Calculated properties

[PET-OMat-S+D3(BJ) (machine-learned potential)] In4Te2SeS [P3m1], -0.5% uniaxial strain along [11-20]: elastic strain energy = 0.118 meV per atom, uniaxial stress (tension positive) = -0.244 GPa
[EAM (force field)] Co4AgCu3 [I4/mmm], +2.4% uniaxial strain along [001], other dimensions held: elastic strain energy = 3.217 meV per atom, uniaxial stress (tension positive) = 3.473 GPa
[PET-OMat-S (machine-learned potential)] PtRh [R-3m], +3.38% shear strain between [0001] and [11-20]: elastic strain energy = 5.066 meV per atom, shear component of the stress tensor = 3.234 GPa
[PBE+D3(BJ)] GaBNP [P-6m2], +2.4% biaxial strain in the (0001) plane: elastic strain energy = 28.21 meV per atom, average in-plane stress (tensile positive) = 12.04 GPa
[PBEsol] NiY6I10 [P-1], +1.5% uniaxial strain along [001], other dimensions held: elastic strain energy = 1.056 meV per atom, uniaxial stress (tension positive) = 0.638 GPa
[MACE-MPA-0 (machine-learned potential)] TiSnS4, sheet, +3% uniaxial strain along a shortest lattice vector, other dimensions held: elastic strain energy = 7.851 meV per atom, uniaxial stress as force per unit width (positive for tension) = 2.179 N/m
[GFN1-xTB (tight binding)] 10H-silicon carbide [P3m1], -2.4% uniaxial strain along [0001]: elastic strain energy = 8.905 meV per atom, uniaxial stress (tension positive) = -10.57 GPa
[PBE] HgCdAsI [R3m], +2.25% biaxial strain in the (11-20) plane: elastic strain energy = 2.870 meV per atom, average in-plane stress (tensile positive) = 0.611 GPa
[SevenNet-0 (machine-learned potential)] VTiBa2O6 [P4/mmm], +3% uniaxial strain along [001]: elastic strain energy = 2.044 meV per atom, uniaxial stress (tension positive) = 1.096 GPa
[PET-OMat-S+D3(BJ) (machine-learned potential)] 1T-hafnium diselenide, -0.5% uniaxial strain along [11-20]: elastic strain energy = 0.198 meV per atom, uniaxial stress (tension positive) = -0.548 GPa
[PET-OMat-S (machine-learned potential)] manganese disulfide [Pnma], +1.6% biaxial strain in the (001) plane, other dimensions held (remark: doubtful: it relaxed to a cell whose proportions differ from the given one's by over 8%): elastic strain energy = 4.807 meV per atom, average in-plane stress (tensile positive) = 2.605 GPa
[PET-OMAD-S (machine-learned potential)] rhombohedral potassium niobate, +0.8% biaxial strain in the (0001) plane: elastic strain energy = 1.403 meV per atom, average in-plane stress (tensile positive) = 2.124 GPa